At the r²SCAN+rVV10 level, a free-standing (100) film of 6 cation layers cut from non-polar orthorhombic (Pbcn) Hf0.5Zr0.5O2 (indexed on a 4.9 × 5.7 × 5.2 Å cell, Hf and Zr in alternate planes, at -3% biaxial strain, bare) (remark: this method missed its lab check; the film left that phase as it relaxed, and what it became depends on the search) shows a change from the bulk in the spacing between cation layers 1 and 2 (counted from the surface, mean of both faces) of -12.1 %, a change from the bulk in the spacing between cation layers 2 and 3 (counted from the surface, mean of both faces) of 9.9 % and a change from the bulk in the spacing between cation layers 3 and 4 (counted from the surface, mean of both faces) of -10.4 %.

According to r²SCAN+rVV10, a free-standing (111) slab of monoclinic (P21/c) ZrO2 with 4 cation layers (bare) (remark: this method missed its lab check) has a change from the bulk in the spacing between cation layers 1 and 2 (counted from the surface, mean of both faces) of -0.2 % and a change from the bulk in the spacing between cation layers 2 and 3 (counted from the surface, mean of both faces) of 0.4 %.

According to r²SCAN+rVV10, a freestanding HfO2 membrane with (100) faces and 6 cation layers, derived from the centrosymmetric Pbcn polymorph (indexed on a 4.9 × 5.7 × 5.2 Å cell, with 2 H2O taken up on each face per 30 Å² cell) (remark: not checked against measurements) has a change from the bulk in the spacing between cation layers 1 and 2 (counted from the surface, mean of both faces) of 0.4 %, a change from the bulk in the spacing between cation layers 2 and 3 (counted from the surface, mean of both faces) of 0.0 % and a change from the bulk in the spacing between cation layers 3 and 4 (counted from the surface, mean of both faces) of 0.1 %.